- rock-salt yttrium arsenide [Fm-3m], -2.25% uniaxial strain along [001]: DFT (PBEsol) DOS within ~0.2 eV of EF 0.118 states/eV per atom, strain energy 8.301 meV atom⁻¹, applied uniaxial stress (σ > 0 for tension) -5.051 GPa
- NiCo2Si6 [I4/mmm], -2.4% biaxial strain in the (001) plane: DFT-LDA DOS within ~0.2 eV of EF 0.261 states/eV per atom
- TaNb4N5 [P-6m2]: MS2 DOS within ~0.2 eV of EF 0.074 states/eV per atom
- Al5Co2MnPtCu [Pm]: DFT-LDA DOS within ~0.2 eV of EF 0.573 states/eV per atom, DOS spin polarization near EF -4.58 %, largest local magnetic moment (spin contribution) 1.266 μ_B